Crystal	Case	Method	Ga–P interatomic distance (4 closest P neighbours) [angstrom]	Stretching force constant between gallium and each of its 4 nearest phosphorus atoms [eV/Å²]
ZB InP	Ga_{In}, zero net charge	PBEsol	2.40	4.7